Computed values

r2SCAN with HSE06 band edges run on TiSrO3 (R-3c, No. 167), Al incorporated on the Ti sublattice, at the chemical potential limit most favorable to the defect (remark: further charges may be stable; By its imaginary polar vibration the perfect crystal would distort at 0 K, and these numbers are for the undistorted form) finished: ΔH_f (E_F = E_VBM + E_g/2) = -0.07 eV
r2SCAN with HSE06 band edges run on Cd3MgO4 (Pmmm, No. 47), Mg on the Cd site, site 2t at 0.5 0.5 0.24, in the chemical-potential limit that minimizes its formation energy finished: ΔH_f (E_F = E_VBM + E_g/2) = 0.12 eV